Calculations on the (0001) surface of Er2CI2 (P-3m1) with r²SCAN yield a surface energy σ of 0.03 J m⁻².
Calculations on the (11-21) surface of Ti3MoIr2 (P-3m1) with r²SCAN yield a surface energy σ of 3.05 J m⁻².
With GGA-PBEsol, we obtain for the (001) surface of Ta3B2 (P4/mbm) a surface energy σ of 3.92 J m⁻².
Calculations on Ti2Be2Ga (001) (No. 127) with r²SCAN yield a surface energy σ of 2.48 J m⁻².
Calculations on Ba3NbO6 (011) (No. 1) with r²SCAN yield a surface energy σ of 0.55 J m⁻².
With r²SCAN, we obtain for Pd4AlSi (102) (No. 26) a surface energy σ of 1.57 J m⁻².
With r2SCAN+rVV10, we obtain for a (103)-oriented surface of zinc orthostannate (Zn2SnO4) (No. 91) (remark: may be polar) a surface energy σ of 1.62 J m⁻².
Calculations on Co2Al (11-20) (No. 164) with r²SCAN yield a surface energy σ of 2.26 J m⁻².
With r2SCAN+rVV10, we obtain for columbite cadmium metatantalate (010) a surface energy σ of 1.26 J m⁻².
Calculations on GdPt2Sn (10-13) (No. 194) with r²SCAN yield a surface energy σ of 1.23 J m⁻².
With r²SCAN, we obtain for SrPdCd2 (170) (No. 63) a surface energy σ of 0.75 J m⁻².
Calculations on a (010)-oriented surface of indium(I) tetrafluoroborate (InBF4) (No. 62) with r2SCAN+rVV10 yield a surface energy σ of 0.19 J m⁻².
With r2SCAN+rVV10, we obtain for the (102) surface of LaIr2As2 (P4/nmm) a surface energy σ of 1.25 J m⁻².
With r²SCAN, we obtain for the (001) surface of Sc3Cu4Ga4 (Immm) a surface energy σ of 1.45 J m⁻².
Calculations on the (021) surface of Sc4N (C2/c) with r2SCAN+rVV10 yield a surface energy σ of 1.57 J m⁻².
With GGA-PBEsol, we obtain for VMoC (01-12) (No. 156) a surface energy σ of 2.93 J m⁻².
Calculations on the (112) surface of Nb4Mo3Ru (Pmmm) with r²SCAN yield a surface energy σ of 2.77 J m⁻².
With r2SCAN+rVV10, we obtain for ScSb15Br48 (130) (No. 8) (remark: perhaps lowered by a distortion) a surface energy σ of 0.17 J m⁻².
Calculations on Tm5Te8 (31-1) (No. 12) with r2SCAN+rVV10 yield a surface energy σ of 0.54 J m⁻².
With r²SCAN, we obtain for the (312) surface of TiW7 (P4/mmm) a surface energy σ of 3.66 J m⁻².
With r²SCAN, we obtain for the (21-30) surface of GdHg3 (P63/mmc) a surface energy σ of 0.73 J m⁻².
With r²SCAN, we obtain for the (0001) surface of Fe6Ga2Al (P-3m1) a surface energy σ of 1.68 J m⁻².
Calculations on the (013) surface of KTaWO6 (Ima2) with r²SCAN yield a surface energy σ of 0.83 J m⁻².
Calculations on LiCu2TaSe4 (001) (No. 111) with r²SCAN (remark: may be polar) yield a surface energy σ of 0.51 J m⁻².
Calculations on RuBe2 (10-11) (No. 194) with r²SCAN yield a surface energy σ of 2.77 J m⁻².
With r2SCAN+rVV10, we obtain for the (11-20) surface of Sc3PdAl3Si2 (P-62m) a surface energy σ of 1.67 J m⁻².
With r²SCAN, we obtain for half-Heusler HoPtSb (111) (remark: may be polar) a surface energy σ of 1.52 J m⁻².
Calculations on Y3SnC (110) (No. 221) with r²SCAN yield a surface energy σ of 1.32 J m⁻².
Calculations on Ag3SeF2 (10-1) (No. 14) with r2SCAN+rVV10 yield a surface energy σ of 0.56 J m⁻².
Calculations on BaRu2Sb2 (001) (No. 139) with r2SCAN+rVV10 yield a surface energy σ of 0.78 J m⁻².
With r2SCAN+rVV10, we obtain for Rh3Se8 (3-2-12) (No. 148) a surface energy σ of 0.93 J m⁻².
Calculations on CuNbO3 (010) (No. 12) with GGA-PBEsol yield a surface energy σ of 0.73 J m⁻².